{"compound": "VNi₂Se₆", "space_group": "#12", "method": "rVV10", "remark": "without LO-TO splitting", "highest zone-center phonon frequency [cm⁻¹]": 255}
{"compound": "Gd₄BiSbS₄", "space_group": "#123", "method": "r2SCAN", "remark": "without LO-TO splitting", "highest zone-center phonon frequency [cm⁻¹]": 330}